DFT results

HSE06 gives the (Zn<sub>Ga</sub>–N<sub>O</sub>) defect complex in IGZO (space group No. 10) (Ga and Zn ordered in rows, charge +3, spin 1/2, on the O site with 1 Ga and 3 In at a mean 2.15 Å, about C1 symmetry, nucleus: In with 6 O at 2.12 to 2.32 Å, 3.07 Å from the atom with the most spin) (remark: the isotropic part lacks core polarization) an isotropic part of the ¹¹⁵In hyperfine interaction of 45.1 MHz and an axial component of the ¹¹⁵In hyperfine tensor, (A∥ − a<sub>iso</sub>)/2 of 2.27 MHz.
r2SCAN on HSE06 geometries predicts that the (F<sub>i</sub>–F<sub>O</sub>) defect complex in bixbyite indium oxide (charge +1, spin 1/2, about C1 symmetry, nucleus: In with 6 O at 2.08 to 2.26 Å, 2.16 Å from the atom with the most spin) (remark: the isotropic part lacks core polarization) has an isotropic part of the ¹¹⁵In hyperfine interaction of -139 MHz and an axial component of the ¹¹⁵In hyperfine tensor, (A∥ − a<sub>iso</sub>)/2 of -3.33 MHz.